{"formula": "ZnSnO2", "sg": "P4mm", "xc": "PBE+D3(BJ)", "remark": "doubtful", "c lattice constant [Å]": 4.436}
{"formula": "monoclinic GaAsP₂Se₆", "sg": "P2₁, no. 4", "xc": "PBEsol", "shortest bond length from Se to its first coordination sphere [Å]": 2.151, "maximum first-shell bond length around selenium [Å]": 2.540}